First-principles data

* Fe1 K2 Li3 O4 in #14: r²SCAN+U specific heat capacity at constant volume cV (T = 298 K) 0.898 J/(g K)
* In3 Ru1 in #136: r²SCAN specific heat capacity at constant volume cV (T = 298 K) 0.215 J/(g K)